Computed values

Ge on Ru's site in amorphous Ru46W28N26, mean over sites by RPBE on r2SCAN geometries (remark: not checked against measurements; a learned potential made the glass; only 1 site gave a value; sites were chosen for an easy hop of the host's atom) → hopping barrier to a neighbouring vacant Ru site 0.10 eV, ΔE$_a$ vs Ru self-diffusion, vacancy hop (barrier difference − binding) -0.74 eV
In on Ru's site in amorphous Ru72B28, mean over sites by PBEsol on r2SCAN geometries (remark: not checked against measurements; a learned potential made the glass; only 1 site gave a value; sites were chosen for an easy hop of the host's atom) → hopping barrier to a neighbouring vacant Ru site 0.33 eV
Be-for-Ru substitution in amorphous Ru$_{70}$Ta$_{30}$, mean over sites by r2SCAN (remark: not checked against measurements; a learned potential made the glass; sites were chosen for an easy hop of the host's atom) → hopping barrier to a neighbouring vacant Ru site 0.38 eV
P-for-Ru substitution in amorphous Ru$_{80}$P$_{20}$, mean over sites by RPBE on r2SCAN geometries (remark: not checked against measurements; a learned potential made the glass; some hops end in hardly any well; sites were chosen for an easy hop of the host's atom) → hopping barrier to a neighbouring vacant Ru site 0.56 eV